Computed values

formula & case & method & remark & N 1s binding energy shift relative to N bonded to 2 H and N in gas-phase N$_{2}$H$_{4}$ [eV] \\
\hline
clean GaN(10-10) surface & N atom (bonded to 2 H and N, and to Ga of the surface; donating an H bond to N; one of 2 alike) of intact adsorbed N2H4, at a coverage of 1.01/nm² & PBEsol ΔSCF on r²SCAN+rVV10 geometries & not checked against measurements & 0.43 \\